Calculated properties

With LAK, we obtain for AlKSi [P63/mmc] a magnetic moment per atom of 0.00 μB/atom. Calculations on Rb2MoO3(SeO3) [Pnma] with r²SCAN+U yield a D_calc of 4.20 g/cm³ and a formation energy ΔE_cp relative to the most competing phases of -16 meV/atom.